am-InGaZnO4, In atom (neighbours O at 2.05, 2.06, 2.13 and 2.39 Å; H at 1.91 Å; nearest metal Zn at 3.17 Å; 1.86 Å from the defect) at an O vacancy holding one H (charge +1; as H on metal; the missing O was bonded to 3 In and 1 Ga; nearest metals In at 1.9 Å, In at 2.1 Å, Ga at 2.4 Å, In at 2.4 Å and Ga at 3.3 Å) / LAK ΔSCF on r²SCAN geometries (remark: not checked against measurements; a learned potential made the glass; includes a lasting rearrangement of the glass; without the cell's charged background, about 0.2 eV higher per unit of positive charge) / In 3d core-level binding energy shift relative to the In average in the defect-free film: 0.27 eV